First-principles data

Q: What does DD-RSH-CAM give for Hf incorporated on the Ti sublattice (Hf_Ti) in rutile TiO₂ (remark: this charge state isn't settled)?
A: The Hf off-site displacement, q = +2 is 0.10 Å.